Computed values

DFT-r2SCAN gives the (111) Al2Ag9K surface [I4_1/amd] a surface energy of 0.86 J/m2.